DFT results

Al₂Se₅ (C2/m, monoclinic)
functional: r2SCAN+rVV10
remark: has imaginary modes
most imaginary phonon frequency: -60 cm-1
maximum phonon frequency: 467 cm-1

Co10Ge3O16 (R-3m), at 300 K
functional: r2SCAN+U
frequency below which phonons contribute 50% of κ_L in 100 nm grains: 91 cm-1
frequency below which phonons contribute 90% of κ_L in 100 nm grains: 197 cm-1

Ca₄SnTe₅ (I4/mmm, tetragonal)
functional: r2SCAN+rVV10
mass-specific isochoric heat capacity at 298 K: 0.264 J/g·K

AuIn₅S₈ (F4̄3m, cubic)
functional: HSE06+SOC
600 K conductivity-to-relaxation-time ratio (undoped): 0.064 ×10¹⁸ per Ω m s
900 K conductivity-to-relaxation-time ratio (undoped): 0.57 ×10¹⁸ per Ω m s

AgCuIn2S4 (I-4)
functional: DFT (r2SCAN)
remark: signs depend on the cell's orientation
piezoelectric modulus e14: -0.28 C m⁻²
piezoelectric modulus e15: 0.03 C m⁻²
piezoelectric modulus e31: 0.01 C m⁻²
piezoelectric modulus e36: -0.28 C m⁻²

BeAs2 (C2/c)
functional: r2SCAN+SOC
remark: The undoped crystal's own electrons and holes change the coefficient by 10 μV/K or more up to 10¹⁸ per cm³ at 600 K and up to 10¹⁹ at 900 K, and the second set's often at heavier doping and lower temperature too. Those values hang on the gap, and on giving electrons and holes the same relaxation time. r2SCAN usually makes a gap too narrow. HSE06 gives these bands a gap of 0.92 eV
largest principal value of the undoped σ/τ tensor at 300 K: 5.5e-05 ×10¹⁸ per Ω m s
largest principal value of the undoped σ/τ tensor at 600 K: 0.035 ×10¹⁸ per Ω m s
largest principal value of the undoped σ/τ tensor at 900 K: 0.41 ×10¹⁸ per Ω m s
σ_2/τ (undoped, 300 K): 4.1e-05 ×10¹⁸ per Ω m s
σ_2/τ (undoped, 600 K): 0.027 ×10¹⁸ per Ω m s
σ_2/τ (undoped, 900 K): 0.33 ×10¹⁸ per Ω m s

RuPO₄ (Cmcm, orthorhombic)
functional: DFT (r2SCAN)
V/N: 10.9 Å3/atom

Mn₆O₇F₅ (Cm, monoclinic)
functional: r2SCAN+U and HSE06
electronic contribution to the dielectric constant: 4.53
ionic dielectric constant ε_ion: 5.84
refractive index n: 2.13
birefringence magnitude: 0.550
below-gap reflectance: 0.130
electronic contribution to the polarizability: 25.5 Å³ per formula unit

BiInS3 (Pnma), at 300 K
functional: r2SCAN+rVV10
intragrain lattice thermal conductivity along a for a grain size of 100 nm: 0.88 W/(m·K)
b-axis κ_ph within one 100 nm crystallite: 2.0 W/(m·K)
intragrain lattice thermal conductivity along c for a grain size of 100 nm: 0.65 W/(m·K)

MgCdSi2As4 (I-4)
functional: DFT (r2SCAN)
Mg-projected mean phonon frequency: 243 cm-1
Cd-projected mean phonon frequency: 100 cm-1
Si-projected mean phonon frequency: 335 cm-1
As-projected mean phonon frequency: 172 cm-1

ZnNi(CN)₄ (P4₂/mcm, tetragonal)
functional: DFT (r2SCAN)
electronic contribution to the dielectric constant: 2.68
ionic dielectric constant ε_ion: 0.77
refractive index n: 1.64
birefringence magnitude: 0.135
below-gap reflectance: 0.058
electronic contribution to the polarizability: 15.2 Å³ per formula unit

Y₄AgBiS₈ (R3m, rhombohedral)
functional: r2SCAN and r2SCAN+rVV10
largest linear electro-optic coefficient: 3.74 pm/V
(n³r)_max: 57.4 pm/V
maximum n³r/ε with ε along the applied field: 3.89 pm/V

α-Ga₂O₃ (R3̄c, rhombohedral), 2p core orbital of gallium, reference: gallium, in space group 64
functional: DFT (r2SCAN)
binding energy relative to the valence band maximum: 1115.17 eV
core-level binding energy shift: -1.23 eV
core-level shift excluding final-state screening: -3.39 eV
final-state screening contribution to the chemical shift: 2.16 eV

BaCaFeN₂ (C2/m, monoclinic), at 600 K
functional: DFT (r2SCAN)
phononic part of the thermal conductivity for heat flow along the crystallographic a axis: 3.6 W/(m·K)
phonon thermal conductivity along b: 3.0 W/(m·K)
phonon thermal conductivity parallel to c: 2.8 W/(m·K)

SrYO(BO₃) (Pnma, orthorhombic), p-type transport
functional: r2SCAN+SOC
Seebeck coefficient at 600 K and a carrier concentration of 1e+18 cm⁻³: 781 μV K⁻¹
Seebeck coefficient at 600 K and a carrier concentration of 1e+19 cm⁻³: 582 μV K⁻¹
Seebeck coefficient at 600 K and a carrier concentration of 1e+20 cm⁻³: 384 μV K⁻¹
Seebeck coefficient at 600 K and a carrier concentration of 1e+21 cm⁻³: 187 μV K⁻¹

Cs2SiP2 (Ibam), electrons
functional: r2SCAN+SOC
peak relaxation-time-normalized power factor at 300 K: 23 ×10¹⁰ W/(m K² s)
peak relaxation-time-normalized power factor at 600 K: 47 ×10¹⁰ W/(m K² s)
peak relaxation-time-normalized power factor at 900 K: 63 ×10¹⁰ W/(m K² s)